Simulation summary

GGA-PBEsol gives rutile tin dioxide [P4_2/mnm, No. 136] (+2.25% biaxial strain in the (001) plane) a strain normal to the (001) plane of -1.452 %.
GGA-PBEsol gives LaAlGe [I41md] (+1.2% biaxial strain in the (001) plane) a strain normal to the (001) plane of -0.722 %.
GGA-PBEsol predicts that rutile iridium oxide (-2.4% biaxial strain in the (001) plane) has a strain normal to the (001) plane of 1.522 %.
GGA-PBEsol predicts that lithium cyanamide [I4/mmm, No. 139] (-1.5% biaxial strain in the (001) plane) has a strain normal to the (001) plane of 0.933 %.
GGA-PBEsol predicts that ordered Cd0.5Zn0.5S [P-4m2, No. 115] (+2.4% biaxial strain in the (001) plane) has a strain normal to the (001) plane of -3.256 %.
GGA-PBEsol predicts that sphalerite (zinc sulfide) (-2% biaxial strain in the (001) plane) (remark: doubtful) has a strain normal to the (001) plane of 2.415 %.
GGA-PBEsol predicts that white tin (tin) (-1.6% biaxial strain in the (001) plane) has a strain normal to the (001) plane of 0.922 %.
GGA-PBEsol predicts that D022 TiAl3 [I4/mmm] (-0.75% biaxial strain in the (001) plane) has a strain normal to the (001) plane of 0.288 %.
GGA-PBEsol predicts that rutile GeO2 [P42/mnm] (-0.75% biaxial strain in the (001) plane) has a strain normal to the (001) plane of 0.485 %.
GGA-PBEsol predicts that L10 titanium aluminide (-1.5% biaxial strain in the (001) plane) has a strain normal to the (001) plane of 1.533 %.
GGA-PBEsol predicts that MgHgS2 [P-4m2] (-2% biaxial strain in the (001) plane) has a strain normal to the (001) plane of 3.116 %.
GGA-PBEsol predicts that NaZnAs [P4/nmm, No. 129] (-0.75% biaxial strain in the (001) plane) has a strain normal to the (001) plane of 0.474 %.